Calculated properties

formula	symmetry	case	functional	remark	result
CoSb2O3Br2	-	atomically thin sheet	r²SCAN	not the ground state	E_vac − E_VBM 5.79 eV
Ru2Ni5Ge2Si2	P3m1	-	AM05	-	near-Fermi-level density of states (DOS, window half-width ≈ 0.4 eV) 0.597 states/eV per atom
Sc2RhZn	P4/mmm	-	rMS-RPBEl	-	near-Fermi-level density of states (DOS, window half-width ≈ 0.2 eV) 0.580 states/eV per atom; average band velocity magnitude at EF 4.679 10⁵ m/s
TaCu2	P6/mmm	substitutional Hf on the Ta site, 1 out of 12	SG4	-	near-Fermi-level density of states (DOS, window half-width ≈ 0.4 eV) 0.316 states/eV per atom
Pd3AuZn4	P4/mmm	substitutional Hg on the Au site, 1 out of 4	PET-OMat-S (machine-learned potential)	-	substitution energy E_sub 0.83 eV
Y5InSe4	I4/m	neutral Y self-interstitial, 30 atoms/cell	r²SCAN	-	near-Fermi-level density of states (DOS, window half-width ≈ 0.4 eV) 0.410 states/eV per atom
HfTiNi2Si2	R3m	-	GGA-PBEsol	-	Debye temperature from elastic constants 483.9 K
KSrBr3	Cmcm	-	HSE	-	lattice constant a 4.464 Å; unit cell dimension b 14.66 Å; unit cell dimension c 11.13 Å
Sr6RhSb2	P-62m	(10-10) face, 22.5 Å slab	GGA-PBEsol	-	calculated band gap 0.00 eV
Mg2RhIn3	Pmma	neutral vacant Mg site (10-fold site), 24-atom cell, chemical potentials of the pure elements	MACE-MPA-0 (machine-learned potential)	-	formation energy 0.78 eV
AgAuCuSn	P2_1/m	(010) face, 9.0 Å slab	GGA-PBEsol	-	near-Fermi-level density of states (DOS, window half-width ≈ 0.2 eV) 0.320 states/eV per atom
CrRh6Sn	P4/mmm	-	r²SCAN	-	lattice constant a 3.847 Å; unit cell dimension c 7.712 Å
Sc3CoAu2	P4/mmm	substitutional Zn on the Au site, 25% Zn doping	vdW-DF-cx	-	near-Fermi-level density of states (DOS, window half-width ≈ 0.4 eV) 0.749 states/eV per atom; spin polarisation near the Fermi level 1.56 %; maximum spin magnetic moment on a single atom 0.665 μ_B
Cs4BeP2	R-3m	(11-20) surface, 9.0 Å film	HSE	-	calculated band gap 0.88 eV
NiSnSb	Pmn21	(110) surface, 8.7 Å film	LDA	-	near-Fermi-level density of states (DOS, window half-width ≈ 0.2 eV) 0.471 states/eV per atom
HfCuZn	P-62m	-	HSE12	-	near-Fermi-level density of states (DOS, window half-width ≈ 0.2 eV) 0.392 states/eV per atom
CaNiPN	P4/nmm	-	PET-OMat-S (machine-learned potential)	-	C44 72.86 GPa; Poisson's ratio (Voigt–Reuss–Hill average) 0.267; longitudinal sound speed in the polycrystalline material 7.013 km/s; shear sound speed (polycrystalline) 3.957 km/s; Debye temperature from elastic constants 547.4 K
Ge5Si	C2	neutral vacant Ge site (site 2 of 6), 48-atom host supercell, Si-rich regime	AM05	doubtful: it includes the strain energy of another functional's geometry	formation energy 2.74 eV
YAu2	I4/mmm	(001) face, 4.5 Å slab	r²SCAN	-	workfunction 4.42 eV
AgInSbS4	Imma	-	r²SCAN	-	lattice constant a 7.617 Å; unit cell dimension b 7.694 Å; unit cell dimension c 11.08 Å
TaNi6Ga	P4/mmm	substitutional Nb on the Ta site, 1 out of 4	r2SCAN+SOC	doubtful: the average over energy may be far from the value at the Fermi level itself, and can even change the other way	near-Fermi-level density of states (DOS, window half-width ≈ 0.4 eV) 0.436 states/eV per atom
SrGa5	P6/mmm	-	PET-OMat-S (machine-learned potential)	-	cell volume per atom 21.9 A^3/atom
Nb2MoSiGe	Pmc21	-	SCAN	-	calculated band gap 0.00 eV
ZnSnSiO5	C2/c	-	HSE	-	calculated band gap 4.52 eV
Ta4NbC4	I4/m	(001) surface, 6.7 Å film	HSE	doubtful	near-Fermi-level density of states (DOS, window half-width ≈ 0.2 eV) 0.280 states/eV per atom
Zr8N2O	C2/m	neutral N vacancy, 33-atom cell	r2SCAN+SOC	-	near-Fermi-level density of states (DOS, window half-width ≈ 0.4 eV) 0.648 states/eV per atom
ilmenite-type CaSnO3	-	substitutional Pt on the Sn site, 1 out of 8	HSE	-	substitution energy E_sub 3.52 eV
TiTaNbMo6	Fmm2	-	SevenNet-0 (machine-learned potential)	-	compression modulus 207 GPa
Ba2Mg2AsPH2	P31m	-	HSE	-	cell volume per atom 21.7 A^3/atom
BaPdGe2	R-3m	(10-10) face, 12.4 Å slab	HSE	-	near-Fermi-level density of states (DOS, window half-width ≈ 0.2 eV) 0.208 states/eV per atom
ordered InAs0.5Sb0.5	Pmc2_1	neutral interstitial O atom, 32 atoms/cell	GGA-PBEsol	-	calculated occupied-unoccupied gap 0.036 eV
In2CoNiSb2	R3m	(11-20) surface, 8.7 Å film	HSE	-	calculated band gap 0.00 eV